{"formula": "Al₇BSb₈", "sg": "Imm2, No. 44", "xc": "LDA", "remark": "doubtful: it includes the strain energy of another functional's geometry", "formation energy referenced to the P42/mnm phases of AlSb and BSb [meV/atom]": 59.96}
{"formula": "Mg-Pt-In compound MgPt₂In", "sg": "P4/mmm, No. 123", "case": "Ag atom occupying a Pt lattice site, 1 out of 16", "xc": "r²SCAN+rVV10", "substitutional energy [eV]": 1.47}